r2SCAN gives an atomically thin sheet of ZrPI (under an in-plane biaxial strain of +1%) (remark: without LO-TO splitting) a highest phonon wavenumber at q = 0 (without LO–TO splitting) of 305 1/cm.
PBEsol gives Hg2PCl in P3m1 (remark: without LO-TO splitting) a highest phonon wavenumber at q = 0 (without LO–TO splitting) of 293 1/cm.